gaseous Cu(nacnac)(OH2), name: aqua(N,N'-dimethyl-2,4-pentanediiminato)copper / PBE0-D3(BJ)//ωB97X-D3(BJ) (remark: not checked against measurements; the ion is at best metastable; a dipole-bound anion wouldn't show in this basis) / electron affinity (adiabatic, anion in loosely held pieces) 0.04 eV
gaseous Fe(iPr-amd)2, name: bis(N,N'-diisopropylacetamidinato)iron / r²SCAN-D4//ωB97X-D3(BJ) (remark: not checked against measurements; more diffuse functions might bind the anion more; the ion is at best metastable) / adiabatic electron affinity (AEA) -0.05 eV / anion vertical electron detachment energy (VEDE) 0.41 eV
gaseous Hf(NMe2)3(SMe), name: tris(dimethylamido)(methanethiolato)hafnium / B2GP-PLYP-D3(BJ)//ωB97X-D3(BJ) (remark: not checked against measurements; the ion is at best metastable) / adiabatic electron affinity (AEA) -0.43 eV / anion vertical electron detachment energy (VEDE) 0.29 eV
gaseous AsH(NEt2)2, name: bis(diethylamino)arsine / PBE0-D3(BJ)//ωB97X-D3(BJ) (remark: not checked against measurements; the ion is at best metastable) / adiabatic electron affinity (AEA) -0.45 eV / anion vertical electron detachment energy (VEDE) 0.87 eV
gaseous CoCp(NMe3), name: (cyclopentadienyl)(trimethylamine)cobalt / PBE0-D3(BJ)//ωB97X-D3(BJ) (remark: not checked against measurements; the ion is at best metastable; a dipole-bound anion wouldn't show in this basis) / electron affinity (adiabatic, anion in loosely held pieces) -0.45 eV
gaseous MoCl4(hmds), name: (bis(trimethylsilyl)amido)tetrachloromolybdenum / ωB97M-V//ωB97X-D3(BJ) (remark: not checked against measurements) / adiabatic electron affinity (AEA) 3.51 eV
gaseous Cr(CO)5(SMe2), name: pentacarbonyl(dimethyl sulfide)chromium / B2GP-PLYP-D3(BJ)//ωB97X-D3(BJ) (remark: not checked against measurements; spin-contaminated) / electron affinity (adiabatic, anion in loosely held pieces) 0.27 eV / E(neutral) − E(anion) at the optimised anion geometry (weakly bound fragments) 2.19 eV
gaseous La(tBu)2, name: bis(tert-butyl)lanthanum / ωB97M-V//ωB97X-D3(BJ) (remark: not checked against measurements) / electron affinity (adiabatic, anion rearranged) 0.63 eV